DFT results

Task: estimate the DFT-PBEsol result for AlN, layered hexagonal, buckling suppressed by constraint, cation-site dopants Zn (16.7%) and Hf (16.7%) (epitaxially strained to the (0001) plane of the wurtzite phase at -2% biaxial strain, single Al₃₂Zn₈Hf₈N₄₈ SQS) (remark: not checked against measurements).
Answer: energy relative to the wurtzite film 420.5 meV per formula unit

Task: estimate the DFT-PBEsol result for layered hexagonal (held flat) AlN with Zn on 16.7% of the cation sites and Ti on 16.7% of the cation sites (clamped to the wurtzite phase's (0001) plane at +3% biaxial strain, one quasi-random Al32Zn8Ti8N48 cell) (remark: not checked against measurements).
Answer: energy relative to the wurtzite film 114.8 meV per formula unit

Task: estimate the DFT (LDA) result for layered hexagonal (held flat) AlN with Zn on 8.33% of the cation sites and Hf on 8.33% of the cation sites (clamped to the wurtzite phase's (0001) plane at +3% biaxial strain, one quasi-random Al40Zn4Hf4N48 cell) (remark: not checked against measurements).
Answer: energy relative to the wurtzite film 140.6 meV per formula unit

Task: estimate the r2SCAN+rVV10 result for layered hexagonal (held flat) ZnO with Cd on 25% of the cation sites (clamped to the wurtzite phase's (0001) plane at +2% biaxial strain, one quasi-random Zn36Cd12O48 cell) (remark: not checked against measurements).
Answer: energy relative to the wurtzite film 136.2 meV per formula unit

Q: What does r2SCAN+rVV10 give for AlN, layered hexagonal, buckling suppressed by constraint, cation-site dopants Mg (16.7%) and Hf (16.7%) (epitaxially strained to the (0001) plane of the wurtzite phase at -3% biaxial strain, single Al₃₂Mg₈Hf₈N₄₈ SQS) (remark: not checked against measurements)?
A: The energy relative to the wurtzite film is 484.6 meV per formula unit.

Task: estimate the DFT (LDA) result for layered hexagonal (held flat) AlN with Mg on 8.33% of the cation sites and Ti on 8.33% of the cation sites (clamped to the wurtzite phase's (0001) plane at +2% biaxial strain, one quasi-random Al40Mg4Ti4N48 cell) (remark: not checked against measurements).
Answer: energy relative to the wurtzite film 148.0 meV per formula unit